{"compound": "α-alumina", "space_group": "R-3c", "system": "lanthanum at the aluminum position (LaAl), uncharged defect, lanthanum relaxed away from the ideal site", "method": "DFT-r2SCAN", "La off-site displacement Δr [angstrom]": 0.55}
{"compound": "indium gallium zinc oxide", "space_group": "R3m", "system": "lanthanum at the indium position (LaIn), ordered model, charge q = 0", "method": "DFT-r2SCAN", "La off-site displacement Δr [angstrom]": 0.01}
{"compound": "4H-silicon carbide", "space_group": "P6_3mc", "system": "lanthanum at the silicon position (LaSi), 4H, Si(k) site, q = -1", "method": "DFT-r2SCAN", "La off-site displacement Δr [angstrom]": 0.02}
{"compound": "cubic BAs", "space_group": "F-43m", "system": "La on B's site, neutral, La relaxed off the site", "method": "DFT-r2SCAN", "remark": "its structure depends on the supercell's size", "La off-site displacement Δr [angstrom]": 0.92}